r2SCAN+rVV10 predicts that NiPt$_{2}$Ti$_{3}$Si$_{3}$(010) surface (Imm2, no. 44) (12.2 Å thick layer) has a conduction band minimum below the vacuum level of 4.17 eV.
r2SCAN+D3(BJ)-ATM predicts that AgKSe(100) surface (P4/nmm, no. 129) (4.4 Å thick layer) has a conduction band minimum below the vacuum level of 1.76 eV.
HSE06 predicts that vacancy-ordered double perovskite ZrRb$_{2}$Cl$_{6}$(111) surface (Fm$\bar{3}$m, no. 225) (11.7 Å thick layer) has a conduction band minimum below the vacuum level of 2.81 eV.
r2SCAN predicts that AgRb$_{2}$Cl$_{7}$(010) surface (C2/m, no. 12) (10.3 Å thick layer) has a conduction band minimum below the vacuum level of 6.33 eV.
HISS predicts that Sr$_{2}$P(11$\bar{2}$0) surface (R$\bar{3}$m, no. 166) (8.9 Å thick layer) has a conduction band minimum below the vacuum level of 2.43 eV.
MVS predicts that ordered In$_{0.5}$Al$_{0.5}$As$_{0.5}$Sb$_{0.5}$(11$\bar{2}$0) surface (R3m, no. 160) (10.8 Å thick layer) has a conduction band minimum below the vacuum level of 4.14 eV.
Experiment gives SnS (Pnma) an electron affinity of 3.65 eV (single crystal, 300 K, XPS and IPES). r2SCAN predicts that the (110) surface of SnS (I4/m) (11.8 Å film) has a conduction band minimum below the vacuum level of 3.95 eV.
TM predicts that the (11-20) surface of B2PSb (R3m) (6.9 Å film) has a conduction band minimum below the vacuum level of 4.71 eV.
r2SCAN gives an ultrathin sheet of CoAsO$_{4}$ (C2/m, no. 12) (4-layer stack) a conduction band minimum below the vacuum level of 5.87 eV.
WC predicts that the (100) surface of Li4OBr2 (I4/mmm) (7.8 Å film) has a conduction band minimum below the vacuum level of 1.75 eV.
PBEsol gives the Ge₂NaO₆Sc pyroxene (001) surface (10.7 Å thick layer) a conduction band minimum below the vacuum level of 4.31 eV.
HISS gives ScRbS$_{2}$(11$\bar{2}$0) surface (R$\bar{3}$m, no. 166) (7.6 Å thick layer) a conduction band minimum below the vacuum level of 1.68 eV.
vdW-DF-cx gives a sheet of NbS3-I (P-1) (2 layers) a conduction band minimum below the vacuum level of 4.36 eV.
r2SCAN+D3(BJ) predicts that an ultrathin sheet of BiAs$_{3}$S$_{6}$ (P2$_{1}$/m, no. 11) (2-layer stack) has a conduction band minimum below the vacuum level of 4.40 eV.
PBEsol predicts that ordered MgS$_{0.8}$Se$_{0.2}$(100) surface (I4/mmm, no. 139) (5.6 Å thick layer) has a conduction band minimum below the vacuum level of 4.07 eV.
optB86b-vdW predicts that ordered In$_{0.2}$Al$_{0.8}$P$_{0.8}$As$_{0.2}$(11$\bar{2}$0) surface (R3m, no. 160) (7.9 Å thick layer) has a conduction band minimum below the vacuum level of 4.32 eV.